Calculated properties

Within HSE06 on r²SCAN geometries, an O atom (bonded to 1 In and 2 Ga; 3.91 Å from the defect) at an O vacancy holding two H (charge +2; as one H on metal and a hydroxyl; the missing O was bonded to 3 Zn; nearest metals Zn at 1.8 Å, Zn at 2.2 Å, Zn at 2.5 Å, Zn at 3.2 Å and In at 3.7 Å) in a-InGaZnO4 (cooling rate 270 K/ps) (remark: such values missed their lab check; a learned potential made the glass) is found to have an electric quadrupole coupling constant C_Q of the O-17 nucleus of 4.79 MHz.